Computed values

| Crystal | Symmetry | System | Method | Density of states within about 0.4 eV of the Fermi level [states/eV per atom] |
|---|---|---|---|---|
| Rh3Pt | P63/mmc | neutral Rh vacancy, 24-atom cell | r2SCAN+SOC | 1.649 |
| HfZrTiTe6 | P3m1 | Bi substituting for Hf, 1 in 4 | HSE12s | 0.240 |
| Ca2Ag3Ga4Al | P-4m2 | - | r2SCAN+rVV10 | 0.406 |
| TaPd | P4/nmm | - | LDA | 0.633 |
| Ba5Sr4 | I4/mmm | neutral Sr-on-Ba antisite (next to 4 Ba and 4 Sr), 27-atom cell | r2SCAN+SOC | 1.422 |
| Hf<sub>4</sub>RhAu | P4/mmm | - | HSE06 | 0.421 |
| Y<sub>4</sub>Ga<sub>3</sub>Al | Pmm2 | neutral Ga vacancy (V<sub>Ga</sub>) (site 3 of 3), 32 atoms/cell | r²SCAN | 0.782 |
| Ti6AlAs2 | P-62m | Cd substituting for Al, 16.7% Cd | r²SCAN | 0.591 |
| Ni<sub>3</sub>InSnS<sub>2</sub> | R-3m | Ge substitutional on In (Ge<sub>In</sub>), on 1 of 4 sublattice sites | r²SCAN | 0.469 |
| Ge<sub>2</sub>Si<sub>13</sub>C | Cm | - | HISS | 0.008 |
| BaMgCu<sub>2</sub> | R-3m | Pb substitutional on Mg (Pb<sub>Mg</sub>), on 1 of 8 sublattice sites | r²SCAN | 0.516 |
| Ta<sub>4</sub>CoSi | P4/mcc | - | LDA | 0.788 |
| AgSn2 | I4/mmm | Pb substituting for Sn, 1 in 18 | AM05 | 0.390 |
| Mo<sub>2</sub>NiAl<sub>5</sub> | P4/mmm | neutral Ni on the Al site (Ni<sub>Al</sub>) (next to 8 Al and 4 Mo), 32 atoms/cell | r²SCAN | 0.719 |
| Ti<sub>2</sub>Se<sub>3</sub> | R-3 | - | SCAN | 0.637 |
| Ba<sub>4</sub>Ge<sub>2</sub>O | P2<sub>1</sub>/m | As substitutional on Ge (As<sub>Ge</sub>) (site 2 of 2), As doping level: 25% | SCAN+rVV10 | 0.375 |